At the r²SCAN and r²SCAN+rVV10 level, boron oxyfluoride (Cm) (remark: signs depend on the cell's orientation) shows a Pockels tensor component r$_{13}$ of -0.41 pm/V, a Pockels tensor component r$_{11}$ of -0.35 pm/V, a Pockels tensor component r$_{51}$ of -0.13 pm/V and a Pockels tensor component r$_{33}$ of 0.01 pm/V.
According to DFT-r2SCAN, CdBe$_{2}$Se$_{3}$ (Fdd2) (remark: signs depend on the cell's orientation) has a Pockels tensor component r$_{13}$ of 1.26 pm/V, a Pockels tensor component r$_{23}$ of -1.24 pm/V, a Pockels tensor component r$_{42}$ of -1.07 pm/V, a Pockels tensor component r$_{51}$ of 0.89 pm/V and a Pockels tensor component r$_{33}$ of -0.24 pm/V.